Computed values

optB88-vdW//rev-vdW-DF2 predicts that the reaction Co(tmeda)Cl2* → Co(tmeda)Cl* + Cl* on Co/Si-terminated CoSi(100) precovered with 2.6 N(CH3)2 per nm² (1.56 nm² cell, tmeda: tetramethylethylenediamine) (remark: the same calculation in rev-vdW-DF2 missed its lab check on clean surfaces' barriers; no saddle was found on the path) has a coverage-induced shift of the proposed path's energy maximum (vs. clean surface, gas-phase reference) of 1.38 eV.